Simulation summary

Bi2SbAsO8 (space group P-1, triclinic), gap: G0W0; r2SCAN+rVV10 with the gap of G0W0 from r2SCAN, with independent particles; largest principal refractive index in the long-wavelength limit 2.23; oscillator energy in the single-oscillator model of refractive index dispersion 8.8 eV
Mg3B4O (space group R-3m); isotropic Eliashberg theory in PBEsol; superconducting T_c within the isotropic approximation to Eliashberg theory 9.9 K
B2O3 (space group Pbcn, orthorhombic), temperature: 300; DFT-HSE06; maximum directional lattice thermal conductivity κ_lat at room temperature (BTE with HSE06 force constants) 95.04 W/m·K; average isotopically pure lattice thermal conductivity at room temperature (BTE, HSE06) 92.91 W/m·K; fraction of the scattering of heat-carrying phonons arising from four-phonon (4ph) processes in an HSE06 Boltzmann transport calculation at room temperature 4.1 %; phonon mean free path at 50% cumulative lattice thermal conductivity at room temperature (BTE, HSE06) 190.4 nm; lattice thermal conductivity κ_a at room temperature (Boltzmann transport, HSE06 hybrid functional) 89.92 W/m·K; phononic thermal conductivity κ_ph parallel to the crystallographic b axis at room temperature from the BTE at the HSE06 level 87.14 W/m·K [experiment: B2O3 (amorphous): thermal conductivity 0.58 W/(m K) (300 K)]
FeNi9 (space group P4/m); DFT-r2SCAN; rigidity modulus 104 GPa; Young's modulus of elasticity 269 GPa